Task: estimate the r2SCAN result for Na3MoO7I (space group P-1, #2).
Answer: theoretical Eg (direct) 4.35 eV and theoretical energy gap including spin-orbit interaction 4.27 eV